First-principles data

| Compound | Case | Method | Binding energy for (Zr(Al)–N(i))^{••} formed from Zr(Al)^{•} + N(i)^{•} (positive means attraction) [eV] | Binding energy for (Zr(Al)–N(i))^{•} formed from Zr(Al)^{•} + N(i)^{×} (positive means attraction) [eV] | Binding energy for (Zr(Al)–N(i))^{×} formed from Zr(Al)^{•} + N(i)′ (positive means attraction) [eV] | Binding energy for (Zr(Al)–N(i))′′ formed from Zr(Al)′ + N(i)′ (positive means attraction) [eV] |
|---|---|---|---|---|---|---|
| w-aluminum nitride | zirconium–nitrogen complex (Zr(Al)–N(i)) | PBE0 | -0.58 | 0.90 | 1.73 | 2.84 |